DFT results

tetragonal DyZn$_{12}$ [I4/mmm] by DFT (r2SCAN) -> Drude plasma frequency in the a direction 5.1 eV, c-axis plasma frequency 7.2 eV
chalcopyrite MgSnAs$_2$, holes by HSE06 with spin–orbit coupling -> peak thermoelectric power factor per relaxation time at room temperature for a thermopower magnitude of 100 μV/K or more 7.1 ×10¹⁰ W/(m K² s), peak thermoelectric power factor per relaxation time at 600 K for a thermopower magnitude of 100 μV/K or more 27 ×10¹⁰ W/(m K² s)
Bi2Te3-type In2Te3 [R-3m] by r2SCAN with spin–orbit coupling (remark: The undoped crystal's own electrons and holes change the coefficient by 10 μV/K or more up to 10²¹ per cm³ at 300 K, up to 10²¹ at 600 K and up to 10²¹ at 900 K, and the second set's often at heavier doping and lower temperature too. Those values hang on the overlap, and on giving electrons and holes the same relaxation time. r2SCAN can close a real gap. HSE06 gives these bands no gap) -> intrinsic a-axis thermopower at room temperature -5 uV/K, intrinsic a-axis thermopower at 600 K -13 uV/K, intrinsic a-axis thermopower at 900 K -22 uV/K, intrinsic S$_{cc}$(300 K) 13 uV/K, intrinsic S$_{cc}$(600 K) 24 uV/K, intrinsic S$_{cc}$(900 K) 30 uV/K
wurtzite aluminum antimonide by r2SCAN+rVV10 and r2SCAN (remark: signs depend on the cell's orientation) -> piezoelectric charge constant (d$_{15}$) -0.1 pC/N, piezoelectric charge constant (d$_{31}$) 0.3 pC/N, piezoelectric charge constant (d$_{33}$) -1.0 pC/N
In3AsSe3 [Pmn21] by r2SCAN+rVV10 -> formation energy per atom -0.57 eV/atom
hexagonal Y$_4$TeS$_3$ [P6$_3$/mmc] by DFT (r2SCAN) -> electron–phonon mass-enhancement parameter λ 0.32, percentage of the electron-phonon coupling constant λ from the three lowest branches 10 %, superconducting transition temperature 0.00 K, T$_c$ (anisotropic) 0.00 K, phonon-enhanced Sommerfeld coefficient 8.0 mJ/(K² mol of formula units), N_↑(E$_F$) + N_↓(E$_F$) 0.32 per eV per atom
cubic CuCo$_4$GaSe$_8$ [F-43m] by DFT (r2SCAN) -> square root of the per-axis mean-square displacement (MSD) of Cu at 0 K 0.047 angstrom, square root of the per-axis mean-square displacement (MSD) of Co at 0 K 0.037 angstrom, square root of the per-axis mean-square displacement (MSD) of Ga at 0 K 0.041 angstrom, square root of the per-axis mean-square displacement (MSD) of Se at 0 K 0.037 angstrom
trigonal CaMn$_2$As$_2$ [P-3m1] by DFT (r2SCAN) -> mean Ca on-site force constant 68 N/m, mean Mn on-site force constant 101 N/m, mean As on-site force constant 124 N/m
hexagonal gallium iodate (Ga(IO$_3$)$_3$) [P6$_3$] by DFT (r2SCAN) -> square root of the per-axis mean-square displacement (MSD) of Ga at 298 K 0.089 angstrom, square root of the per-axis mean-square displacement (MSD) of I at 298 K 0.093 angstrom, square root of the per-axis mean-square displacement (MSD) of O at 298 K 0.117 angstrom
hexagonal Ca$_3$C$_3$Se [P-6m2] by DFT (r2SCAN) (remark: signs depend on the cell's orientation) -> linear electro-optic coefficient r$_{22}$ 1.46 pm/V
Ba2ZrTiO6 [Fm-3m] by DFT (r2SCAN) -> effective longitudinal optical phonon frequency 79 meV
Gd2SnS5 [Pbam], at 300 K by DFT (r2SCAN) -> phonon frequency at which cumulative κ$_{lat}$ reaches 50% of the total 56 cm-1, phonon frequency at which cumulative κ$_{lat}$ reaches 90% of the total 146 cm-1